DFT results

formula & space group & functional & ⟨d_NN⟩ for Si [angstrom] \\
\hline
orthorhombic SrIrSi2Ge & No. 42 & r2SCAN & 2.386 \\